Calculated properties

## Zr2Ge2SbTe (P4/nmm)
DFT-r2SCAN results
average volume per atom: 22 A^3/atom

## AlS3Si (P-1, no. 2)
optB86b-vdW results
formation energy from the elements: -0.8 eV atom⁻¹

## B20Ge3Si5 (P1, no. 1)
DFT-r2SCAN results
elastic shear modulus: 146 GPa
modulus of elasticity: 335 GPa

## MnRbTe3Y (Cmcm, no. 63)
DFT-HSE06 results
theoretical lowest direct bandgap: 2.32 eV

## BaSrTi2O6 (R3m)
DFT-r2SCAN results
volumetric mass density: 5.54 g/cm³
E_hull (compound itself excluded from the hull): 9 meV/atom
cohesive energy: 6.45 eV atom⁻¹

## Li14Ba8Sr9H48 (Fm-3m)
DFT-r2SCAN results
net spin moment: 0.0 μB/atom

## Mg2Pt3Sc2 (I4/mmm, no. 139)
DFT-r2SCAN results
formation energy from the elements: -1.1 eV atom⁻¹

## Ca3NPd (Pm-3m, no. 221)
DFT-r2SCAN results
average volume per atom: 22 A^3/atom

## Al10C3N6 (R3m, no. 160)
DFT-r2SCAN results
K_0: 191 GPa

## BeO2Zn (P41212, no. 92)
DFT-r2SCAN results
average volume per atom: 9 A^3/atom

## Ge4InKS4Se6 (C2221, no. 20)
the study of doping limits (r2SCAN+rVV10, against HSE06's band edges) results
n-type Fermi-level limit below E_C: 1.01 eV

## AlFO4Sr3 (I4/mcm, no. 140)
r2SCAN+U, scaled to measurement results
r2SCAN+U-derived photon energy of Mn(II) emission: 1.85 eV